We ran rVV10 on CH3Cl (Cmc21, #36) and found that its V/N is 11 Å3/atom.